Calculations on Sb in place of one Ru atom 2.1 Å below the Ru(0001) surface with rev-vdW-DF2 yield a height of Sb above the clean surface's top atoms of -2.03 Å, a displacement of Sb from the lattice site of 0.02 Å, a distance from Sb to the nearest Ru of 2.67 Å, a Bader charge of Sb of 0.58 e and a largest displacement of a host atom of 0.11 Å.
With rev-vdW-DF2, we obtain for one Sb atom replacing one Al atom 4.0 Å under the Al-terminated (110) face of Al3Ti a height of Sb above the clean surface's top atoms of -3.93 Å, a displacement of Sb from the lattice site of 0.04 Å, a distance from Sb to the nearest Ti of 2.70 Å, a distance from Sb to the nearest Al of 2.95 Å, a Bader charge of Sb of -1.20 e and a largest displacement of a host atom of 0.11 Å.